Simulation summary

optB88-vdW//rev-vdW-DF2 run on reaction Rh(EtCp)(cod)* → Rh(cyclo[CCH2CH2CHCHCH2CH2CH])(EtCp)* + H* on Rh(211) precovered with 1.1 (EtCp) per nm², 1.78 nm² cell, cod: 1,5-cyclooctadiene (remark: the same calculation in rev-vdW-DF2 missed its lab check on clean surfaces' barriers; an adsorbate's ring lies on the surface, and has nearly left its metal; DFT didn't follow the whole path) finished: intrinsic activation energy of the surface step, from the adsorbed reactant = 0.62 eV
optB88-vdW//rev-vdW-DF2 run on the reaction Ir(C2H4)2(acac)* → Ir(C2H4)(acac)* + C2H4* on Ir(111) precovered with 2.5 acac per nm², 1.61 nm² cell, acac: acetylacetonate (remark: the same calculation in rev-vdW-DF2 missed its lab check on clean surfaces' barriers; the barrier may be far too high, as the path may not begin at the reactant's lowest pose) finished: intrinsic activation energy of the surface step, from the adsorbed reactant = 1.64 eV, apparent activation energy relative to the gas-phase reactant = 0.47 eV
rev-vdW-DF2 run on the reaction Ru(tmm)(CO)3* → Ru(CH2C(CH)CH2)(CO)3* + H* on Ru(10-15) precovered with 8.9 NH per nm², 1.69 nm² cell, tmm: trimethylenemethane (remark: this method missed its lab check on clean surfaces' barriers) finished: intrinsic activation energy of the surface step, from the adsorbed reactant = 1.10 eV, apparent activation energy relative to the gas-phase reactant = -0.86 eV, transition-state energy relative to that on the clean surface, both referenced to the gas phase = 3.20 eV
RPBE//rev-vdW-DF2 run on CH3OH* dissociation to CH3O* + H* on Cl/Mo(321) with 7.2 Cl atoms/nm², lateral cell area: 1.11 nm² finished: intrinsic activation energy of the surface step, from the adsorbed reactant = 0.43 eV, transition-state energy relative to the separately adsorbed products = 1.32 eV, transition-state energy relative to that on the clean surface, both referenced to the gas phase = 0.34 eV